Computed values

[r2SCAN meta-GGA] (101) barium zirconate surface (Imma, #74), BaO termination above ZrO2 and, on the other side, ZrO2 termination above BaO: average surface energy = 1.17 J/m², position of filled surface states above the valence band edge = 0.75 eV, average isotropic surface stress (positive = tensile) = 1.7 N/m
[r2SCAN+rVV10 with HSE06 band edges] 2H-tungsten disulfide (P6_3/mmc, #194), Ge-on-S substitution: luminescence band width at 300 K for capture of a hole by the defect with charge -2 = 0.19 eV
[r2SCAN meta-GGA] cadmium telluride, As-on-Te substitution complexed with an As-on-Te substitution (remark: a lower state of As_Te–As_Te(-1) may be missing; a lower state of As_Te–As_Te(+1) may be missing): (1+/1−) charge transition level above the VBM = 0.14 eV
[r2SCAN meta-GGA] Lu2Ti0.5Sn1.5O7 (Fd-3m, #227), disordered solid solution: average nearest-neighbor distance d(Ti–O) = 1.96 Å, average nearest-neighbor distance d(Sn–O) = 2.04 Å